Simulation summary

Compound  Case  Theory  Remark  Local magnetic moment on the Ti atom in charge state +3, within its PAW sphere [μ_B]  Local magnetic moment on the Ti atom in charge state +2, within its PAW sphere [μ_B]  Local magnetic moment on the Ti atom in charge state -1, within its PAW sphere [μ_B]
cubic Sc₂O₃  titanium at an interstitial site  r²SCAN  the spin is unsure; a lower state may be missing  0.72  1.32  0.49